Computed values

Within r2SCAN meta-GGA, La8Au2In (C2/m) is found to have a plasma energy ħω_p of 2.20 eV, a Fermi-surface rms average of v$_F$ of 2.75 ×10⁵ m/s, a product of electrical resistivity ρ and carrier mean free path λ of 29.5 ×10⁻¹⁶ Ω m², a ħω_p,min of 1.70 eV, a largest principal plasma frequency of 2.47 eV and a ρλ product along the best axis of 23.2 ×10⁻¹⁶ Ω m².